Calculated properties

crystal; case; functional; remark; electron binding energy of occupied level 17, numbered downward from the highest with degenerate levels taken together [eV]; electron binding energy of occupied level 18, numbered downward from the highest with degenerate levels taken together [eV]; electron binding energy of occupied level 19, numbered downward from the highest with degenerate levels taken together [eV]; electron binding energy of occupied level 20, numbered downward from the highest with degenerate levels taken together [eV]
gaseous Si(OH)2(OEt)2; name: diethoxydihydroxysilane; G0W0@ωB97X-D3(BJ)//ωB97X-D3(BJ); not checked against measurements; 20.8; 24.2; 31.1; 32.1
gaseous SiH3(OPh); name: (phenoxy)silane; G0W0@ωB97X-D3(BJ)//ωB97X-D3(BJ); not checked against measurements; 20.4; 23.6; 26.4; 31.9